Computed values

[r²SCAN + Boltzmann transport] Heusler Cu2ZrAl (remark: this method missed its lab check): electron mean free path λ at 295 K, from the ρλ product and the phonon-limited resistivity = 7.29 nm, current-weighted electron MFP at 295 K = 7.43 nm
[RPBE + Boltzmann transport] Al2 Cu1 Mg1 in Cmcm (remark: the same calculation in r2SCAN missed its lab check): electron mean free path λ along a at 295 K, from the ρλ product and the phonon-limited resistivity = 19.1 nm, electron mean free path in the b direction at 295 K, as the ρλ product over the electron-phonon resistivity = 17.9 nm, electron mean free path in the c direction at 295 K, as the ρλ product over the electron-phonon resistivity = 19.4 nm, current-weighted electron mean free path along the a axis at 295 K = 21.1 nm, current-weighted electron MFP along b at 295 K = 19.7 nm, current-weighted electron mean free path along the c axis at 295 K = 21.4 nm
[PBEsol + Boltzmann transport] δ-Ni2Al3 in P-3m1 (remark: the same calculation in r2SCAN missed its lab check): electron mean free path λ along a at 295 K, from the ρλ product and the phonon-limited resistivity = 25.7 nm, electron mean free path in the c direction at 295 K, as the ρλ product over the electron-phonon resistivity = 28.8 nm, current-weighted electron mean free path along the a axis at 295 K = 27.8 nm, current-weighted electron mean free path along the c axis at 295 K = 32.1 nm
[r²SCAN+SOC + Boltzmann transport] β-MoB (remark: the same calculation in r2SCAN missed its lab check): electron mean free path λ along a at 295 K, from the ρλ product and the phonon-limited resistivity = 5.69 nm, electron mean free path in the b direction at 295 K, as the ρλ product over the electron-phonon resistivity = 6.32 nm, electron mean free path in the c direction at 295 K, as the ρλ product over the electron-phonon resistivity = 5.37 nm, current-weighted electron mean free path along the a axis at 295 K = 6.17 nm, current-weighted electron MFP along b at 295 K = 7.05 nm, current-weighted electron mean free path along the c axis at 295 K = 6.37 nm
[PBEsol + Boltzmann transport] rock-salt LuS in Fm-3m (remark: the same calculation in r2SCAN missed its lab check; the mean free path is too short for Boltzmann transport to be reliable): electron mean free path λ at 295 K, from the ρλ product and the phonon-limited resistivity = 4.75 nm, current-weighted electron MFP at 295 K = 4.86 nm
[PBEsol + Boltzmann transport] Al5 Mo1 in R-3c (remark: the same calculation in r2SCAN missed its lab check): electron mean free path λ along a at 295 K, from the ρλ product and the phonon-limited resistivity = 11.1 nm, electron mean free path in the c direction at 295 K, as the ρλ product over the electron-phonon resistivity = 9.81 nm, current-weighted electron mean free path along the a axis at 295 K = 12.1 nm, current-weighted electron mean free path along the c axis at 295 K = 11.5 nm
[RPBE + Boltzmann transport] tetragonal Mo5Si3 (remark: the same calculation in r2SCAN missed its lab check; the mean free path is too short for Boltzmann transport to be reliable): electron mean free path λ along a at 295 K, from the ρλ product and the phonon-limited resistivity = 3.43 nm, electron mean free path in the c direction at 295 K, as the ρλ product over the electron-phonon resistivity = 3.20 nm, current-weighted electron mean free path along the a axis at 295 K = 3.85 nm, current-weighted electron mean free path along the c axis at 295 K = 3.72 nm
[RPBE + Boltzmann transport] CuBe2 in Fd-3m (remark: the same calculation in r2SCAN missed its lab check): electron mean free path λ at 295 K, from the ρλ product and the phonon-limited resistivity = 24.5 nm, current-weighted electron MFP at 295 K = 26.6 nm
[PBEsol + Boltzmann transport] B20 PdAl (remark: the same calculation in r2SCAN missed its lab check): electron mean free path λ at 295 K, from the ρλ product and the phonon-limited resistivity = 14.0 nm, current-weighted electron MFP at 295 K = 15.7 nm
[r²SCAN + Boltzmann transport] D019 MoRh3 in P63/mmc (remark: this method missed its lab check): electron mean free path λ along a at 295 K, from the ρλ product and the phonon-limited resistivity = 4.95 nm, electron mean free path in the c direction at 295 K, as the ρλ product over the electron-phonon resistivity = 3.98 nm, current-weighted electron mean free path along the a axis at 295 K = 6.69 nm, current-weighted electron mean free path along the c axis at 295 K = 5.52 nm
[r²SCAN + Boltzmann transport] YAu2 in I4/mmm (remark: this method missed its lab check): electron mean free path λ along a at 295 K, from the ρλ product and the phonon-limited resistivity = 14.2 nm, electron mean free path in the c direction at 295 K, as the ρλ product over the electron-phonon resistivity = 15.6 nm, current-weighted electron mean free path along the a axis at 295 K = 15.3 nm, current-weighted electron mean free path along the c axis at 295 K = 16.3 nm
[r²SCAN + Boltzmann transport] YRh2Si2 in I4/mmm (remark: this method missed its lab check): electron mean free path λ along a at 295 K, from the ρλ product and the phonon-limited resistivity = 7.51 nm, electron mean free path in the c direction at 295 K, as the ρλ product over the electron-phonon resistivity = 9.50 nm, current-weighted electron mean free path along the a axis at 295 K = 9.40 nm, current-weighted electron mean free path along the c axis at 295 K = 10.3 nm
[PBEsol + Boltzmann transport] C49 TiSi2 in Cmcm (remark: the same calculation in r2SCAN missed its lab check): electron mean free path λ along a at 295 K, from the ρλ product and the phonon-limited resistivity = 13.8 nm, electron mean free path in the b direction at 295 K, as the ρλ product over the electron-phonon resistivity = 12.0 nm, electron mean free path in the c direction at 295 K, as the ρλ product over the electron-phonon resistivity = 14.2 nm, current-weighted electron mean free path along the a axis at 295 K = 15.1 nm, current-weighted electron MFP along b at 295 K = 13.1 nm, current-weighted electron mean free path along the c axis at 295 K = 15.2 nm
[PBEsol + Boltzmann transport] Pd2In3 in P-3m1 (remark: the same calculation in r2SCAN missed its lab check): electron mean free path λ along a at 295 K, from the ρλ product and the phonon-limited resistivity = 16.5 nm, electron mean free path in the c direction at 295 K, as the ρλ product over the electron-phonon resistivity = 15.8 nm, current-weighted electron mean free path along the a axis at 295 K = 17.3 nm, current-weighted electron mean free path along the c axis at 295 K = 16.4 nm
[r²SCAN + Boltzmann transport] Pt2 Si1 in I4/mmm (remark: this method missed its lab check): electron mean free path λ along a at 295 K, from the ρλ product and the phonon-limited resistivity = 37.2 nm, electron mean free path in the c direction at 295 K, as the ρλ product over the electron-phonon resistivity = 18.4 nm, current-weighted electron mean free path along the a axis at 295 K = 40.9 nm, current-weighted electron mean free path along the c axis at 295 K = 28.5 nm
[r²SCAN + Boltzmann transport] L10 PtZn in P4/mmm (remark: this method missed its lab check): electron mean free path λ along a at 295 K, from the ρλ product and the phonon-limited resistivity = 35.8 nm, electron mean free path in the c direction at 295 K, as the ρλ product over the electron-phonon resistivity = 32.8 nm, current-weighted electron mean free path along the a axis at 295 K = 38.0 nm, current-weighted electron mean free path along the c axis at 295 K = 35.7 nm
[PBEsol + Boltzmann transport] C40 TaSi2 (remark: the same calculation in r2SCAN missed its lab check): electron mean free path λ along a at 295 K, from the ρλ product and the phonon-limited resistivity = 4.77 nm, electron mean free path in the c direction at 295 K, as the ρλ product over the electron-phonon resistivity = 8.89 nm, current-weighted electron mean free path along the a axis at 295 K = 5.65 nm, current-weighted electron mean free path along the c axis at 295 K = 12.0 nm
[r²SCAN + Boltzmann transport] B2 Ta3 in P4/mbm (remark: this method missed its lab check): electron mean free path λ along a at 295 K, from the ρλ product and the phonon-limited resistivity = 16.3 nm, electron mean free path in the c direction at 295 K, as the ρλ product over the electron-phonon resistivity = 17.5 nm, current-weighted electron mean free path along the a axis at 295 K = 17.7 nm, current-weighted electron mean free path along the c axis at 295 K = 18.3 nm
[r²SCAN + Boltzmann transport] Co2 Si2 Zr1 in I4/mmm (remark: this method missed its lab check): electron mean free path λ along a at 295 K, from the ρλ product and the phonon-limited resistivity = 9.66 nm, electron mean free path in the c direction at 295 K, as the ρλ product over the electron-phonon resistivity = 11.7 nm, current-weighted electron mean free path along the a axis at 295 K = 11.0 nm, current-weighted electron mean free path along the c axis at 295 K = 12.3 nm
[r²SCAN + Boltzmann transport] β-brass (CuZn) in Pm-3m (remark: this method missed its lab check): electron mean free path λ at 295 K, from the ρλ product and the phonon-limited resistivity = 18.4 nm, current-weighted electron MFP at 295 K = 19.2 nm